Computed values

Calculations on GaO3Sc (No. 62) with optB88-vdW yield a calculated bandgap energy of 4.32 eV.
Calculations on Ge3C (P3m1) with vdW-DF-C09 yield a calculated bandgap energy of 0.00 eV.
With GW (G0W0@LDA), we obtain for cubic HfO3Sr a calculated bandgap energy of 5.81 eV. Measurements on it find a band gap of 6.1 eV (cubic perovskite).
With HSE06@PBE, we obtain for Na2O3Si (No. 36) ((010) biaxial strain, ε∥ = +2.4%, ε⊥ = 0) a calculated bandgap energy of 5.44 eV.
Calculations on CLi2Mg2S (No. 99) with HSE06@PBE yield a calculated bandgap energy of 1.90 eV.
With LAK, we obtain for NbO6ScSr2 (No. 123) a calculated bandgap energy of 1.15 eV.
Calculations on Ga2SSe (No. 186) (+2% strain along [1-100], no Poisson relaxation) with PBE+D3(BJ) yield a calculated bandgap energy of 1.01 eV.
Calculations on BInN2 (No. 164) with rev-vdW-DF2 yield a calculated bandgap energy of 0.00 eV.